DFT results

SOGGA predicts that SnPb5SiC [I-4] (remark: doubtful: it includes the strain energy of another functional's geometry) has a formation energy referenced to the I-4 phases of SnPb5Si2 and SnPb5C2 of 8.038 meV/atom.